DFT results

compound & case & functional & remark & result \\
\hline
gaseous Ru(CO)2(tBu-dad) & name: dicarbonyl(1,4-di-tert-butyl-1,4-diazabutadiene)ruthenium & ωB97X-D3(BJ) & a ground state's spin is unsure & centre-to-ligand Ru–C distance 1.876 angstrom; centre-to-ligand Ru–N distance 2.116 angstrom; angle between two Ru–C bonds 85 degrees; smallest angle between Ru–C and Ru–N bonds at the same Ru atom 98 degrees; maximum C–Ru–N valence angle 177 degrees; angle between two Ru–N bonds 79 degrees \\
gas-phase ligand exchange Ru(EtCp)(dmpd) + AlCl3 → Ru(dmpd)Cl + Al(EtCp)Cl2 & dmpd: 2,4-dimethylpentadienyl & ωB97X-D3(BJ) & - & d(Ru-C) for the reacting bond of reactant 1 2.18 angstrom; MBO of the reacting Ru–C bond in reactant 1 2.23; first reactant's Hirshfeld charge on ruthenium 0.34 e; reacting Al-Cl bond distance in reactant 2 2.07 angstrom; Mayer bond order in reactant 2 of the Al–Cl bond involved in the reaction 1.27; q(Al) (Hirshfeld, second reactant) 0.54 e \\
intermediate of the gas-phase reaction Ru(C2H5)Cp(CO)2 + HOSiH2OSiH2OH → Ru(OSiH2OSiH2OH)Cp(CO)2 + C2H6 & singlet, whose only reacting bonds are the old Ru-C and the old H-O and the new H-C; path: proton relay through the neighboring OH; second reactant: a molecular model of a pair of neighbouring silanols; surface modeled: silica & ωB97X-D3(BJ) & - & Ru–C distance (bond broken in the reaction) 2.54 angstrom; Mayer bond order of the Ru–C bond broken in the reaction 0.34; H-O distance (shorter bond that the reaction breaks) 1.01 Å; H-O Mayer bond order (shorter bond that the reaction breaks) 0.82; H-O distance (longer bond that the reaction breaks) 2.09 Å; H-O Mayer bond order (longer bond that the reaction breaks) 0.05 \\
reactant complex of the gas-phase ligand exchange Ru(MeCp)2 + AlCl3 → Ru(MeCp)Cl + Al(MeCp)Cl2 & in the singlet electronic state & ωB97X-D3(BJ) & - & Ru–C distance (bond broken in the reaction) 2.14 angstrom; Mayer bond order of the Ru–C bond broken in the reaction 2.24; Al–Cl distance (bond broken in the reaction) 2.10 angstrom; Mayer bond order of the Al–Cl bond broken in the reaction 1.16; Ru–Cl distance (bond formed in the reaction) 5.03 angstrom; ruthenium-chlorine bond order from Mayer analysis for the bond that the reaction forms 0.00 \\
gas-phase protolysis Ru(C2H5)Cp(CO)2 + CH3CH2OH → Ru(CH3CH2O)Cp(CO)2 + C2H6 & - & ωB97X-D3(BJ) & - & d(Ru-C) for the reacting bond of reactant 1 2.13 angstrom; MBO of the reacting Ru–C bond in reactant 1 0.91; first reactant's Hirshfeld charge on ruthenium 0.33 e; reacting H-O bond distance in reactant 2 0.96 angstrom; Mayer bond order in reactant 2 of the H–O bond involved in the reaction 0.98 \\
the transition state of the gas-phase ligand exchange Ru(CH2CHCH2)2(cod) + Si2H6 → RuH(CH2CHCH2)(cod) + CH2CHCH2SiH2SiH3 & singlet path; cod: 1,5-cyclooctadiene & ωB97X-D3(BJ) & - & length of the breaking Ru–C bond 2.39 angstrom; Ru–C Mayer BO (bond being broken) 0.39; length of the breaking Si–H bond 1.80 angstrom; Si–H Mayer BO (bond being broken) 0.26; length of the developing ruthenium–hydrogen bond 1.61 angstrom; MBO(Ru···H) for the bond being formed 0.56 \\
intermediate of the gas-phase protolysis Ru(C2H5)Cp(CO)2 + CH3OH → Ru(CH3O)Cp(CO)2 + C2H6 & singlet, in which the incoming O or N is bound to a CO's carbon & ωB97X-D3(BJ) & - & Ru–C distance (bond broken in the reaction) 2.59 angstrom; Mayer bond order of the Ru–C bond broken in the reaction 0.23; H–O distance (bond broken in the reaction) 2.35 angstrom; Mayer bond order of the H–O bond broken in the reaction 0.00; Ru–O distance (bond formed in the reaction) 2.89 angstrom; ruthenium-oxygen bond order from Mayer analysis for the bond that the reaction forms 0.00 \\